Calculated properties

crystal; symmetry; system; theory; remark; result
monoclinic NiFe2Se4 (nickel iron selenide); C2/m; -; r2SCAN; doubtful; "D(E) averaged from about 0.2 eV below to about 0.2 eV above EF 0.633 states/eV per atom; DOS spin polarization near EF 0.99 %; maximum local spin moment 3.010 Bohr magnetons"
orthorhombic Y2Cu3Si (yttrium copper silicide); Pmm2; point defect In_{Si}, 1 in every 4 substituted; r2SCAN; -; ΔE_sub 0.79 eV
In2SeS; Pmn21; -; HISS+SOC; -; calculated electronic band gap 2.41 eV
orthorhombic Ni-Sn compound NiSn2; Pnma; (100) facet, 10.1 Å thick layer; LDA; doubtful: it includes the strain energy of another functional's geometry; surface formation energy 1.04 J/m^2
orthorhombic HgZnTe2 (mercury zinc telluride); Pmn2_1; (100) facet, 6.6 Å thick layer; mBEEF; doubtful: it includes the strain energy of another functional's geometry; surface formation energy 0.19 J/m^2
triclinic NiTeO4; P-1; -; r2SCAN; -; "length of lattice vector a 4.650 angstrom; b-axis lattice constant 5.525 angstrom; lattice parameter c 5.574 angstrom"
tetragonal PrAu2Si2 (praseodymium gold silicide); I4/mmm; (100) facet, 8.5 Å thick layer; MACE-MPA-0 (machine-learned potential); -; surface formation energy 1.01 J/m^2
orthorhombic HfPtSi (hafnium platinum silicide); Pnma; point defect Ga_{Si}, 1 in every 8 substituted; HSE06; -; calculated HOMO-LUMO gap 0.000 eV
monoclinic MoSn3S4Te4; Cm; neutral point defect Mo_{Te} (3-fold site), 24-site supercell; HSE06; -; D(E) averaged from about 0.4 eV below to about 0.4 eV above EF 0.271 states/eV per atom
orthorhombic vanadium(III) oxyfluoride; Pnma; (100) facet, 10.5 Å thick layer; LDA; doubtful: it includes the strain energy of another functional's geometry; surface formation energy 1.06 J/m^2
rhombohedral BaMg2Zn2Ge2 (barium magnesium zinc germanide); R-3m; point defect Ga_{Ge}, 1 in every 8 substituted; r2SCAN; -; "length of lattice vector a 4.477 angstrom; lattice parameter c 26.39 angstrom; doped-site bond distance d_avg, averaged over the 7 nearest neighbours 2.800 angstrom; relative change in volume per atom 0.077 %"
monoclinic RuRhCrFeP4; Pm; -; MACE-MPA-0 (machine-learned potential); -; "transverse acoustic velocity vT in polycrystalline form 3.439 km s⁻¹; ΘD (elastic) 487.7 K"
orthorhombic dicadmium stannate; -; point defect Ru_{Sn}, 1 in every 4 substituted; r2SCAN; -; "length of lattice vector a 5.567 angstrom; b-axis lattice constant 9.898 angstrom; lattice parameter c 3.189 angstrom; doped-site bond distance d_avg, averaged over the 6 nearest neighbours 2.023 angstrom; relative change in volume per atom -1.042 %"
hexagonal Sc3PtZn3Si2 (scandium platinum zinc silicide); P-62m; (10-10) facet, 22.5 Å thick layer; r2SCAN+SOC; -; work function φ 3.35 eV
orthorhombic CdHg2S3 (cadmium mercury sulfide); Imm2; (100) facet, 10.4 Å thick layer; WC; -; electron affinity (EA) 4.62 eV
low-cristobalite aluminum orthophosphate; C222_1; (110) facet, 5.1 Å thick layer; LDA; -; electron affinity (EA) 2.92 eV
rhombohedral Ba-Sr-Ca compound Ba2SrCa; R3m; (11-20) facet, 8.3 Å thick layer; r2SCAN; doubtful: the cells may differ in a second way, such as a distortion that only some of them made, so their differences needn't come from the stated change; surface formation energy 0.36 J/m^2
purple plague (AuAl2); Fm-3m; Ni substituting for Au, 1 in 8; WC; doubtful: it includes the strain energy of another functional's geometry; ΔE_sub 0.01 eV
Pd-Al compound PdAl; -; slab cut parallel to the (110) plane, thickness ≈ 10 Å; BLYP; -; work function φ 3.98 eV
TiAl3-type TaPd3; -; point defect Mn_{Pd} (site 1 of 2), 1 in every 27 substituted; r2SCAN; doubtful: it includes the strain energy of another functional's geometry; ΔE_sub 0.66 eV
orthorhombic BeZnTe2 (beryllium zinc telluride); Pmc2_1; neutral point defect Zn_{Te} (site 1 of 2), relative to the pure elements, supercell of 32 atoms; r2SCAN; -; E_form 4.21 eV
trigonal Mg3Ru3Ga2B (magnesium ruthenium gallium boride); P31m; point defect Hg_{Ga}, 1 in every 6 substituted; r2SCAN; -; ΔE_sub 1.21 eV
Hf4Ir4Co2Ni2AlGa3; Fmm2; -; r2SCAN; -; magnetic moment 0.18 μB/atom
Mg15Rh3Cu2Hg; C2/m; -; PBEsol; -; "D(E) averaged from about 0.4 eV below to about 0.4 eV above EF 0.424 states/eV per atom; E_mix (ref. Mg5RhCu and Mg5RhHg, both P4/mmm) 2.022 meV per atom"
orthorhombic Cd4STe3; Pmm2; point defect Sb_{Cd} (next to 4 Te), 1 in every 16 substituted; HSE06; doubtful: it includes the strain energy of another functional's geometry; ΔE_sub 2.84 eV
AlB2-type NbB2; P6/mmm; neutral H interstitial, 24-atom cell; r2SCAN; -; largest displacement of a host atom 0.055 angstrom
TaNi2Ge3; P4/mmm; -; SCAN; -; calculated electronic band gap 0.00 eV
monoclinic K3CaHP2O8; C2/m; neutral point defect v_{O} (3-fold site), 30-site supercell; HISS; -; "calculated largest energy gap near the Fermi level 5.375 eV; calculated HOMO-LUMO gap 5.375 eV"
tetragonal Sc-Ir-Sn compound Sc3Ir2Sn; P4/mmm; (110) facet, 8.8 Å thick layer; vdW-DF3-opt2; -; work function φ 4.06 eV
rhombohedral La-Y-Bi compound LaYBi2; R-3m; -; HSE06; -; D(E) averaged from about 0.2 eV below to about 0.2 eV above EF 0.096 states/eV per atom
tetragonal ZrFeNiSi2 (zirconium iron nickel silicide); I-4m2; neutral point defect Ni_{Zr}, 25-site supercell; HSE12s; -; D(E) averaged from about 0.4 eV below to about 0.4 eV above EF 0.335 states/eV per atom
hexagonal Mn-Ir compound Mn5Ir; P-62m; (10-10) facet, 7.6 Å thick layer; r2SCAN; doubtful: it includes the strain energy of another functional's geometry; surface formation energy 3.35 J/m^2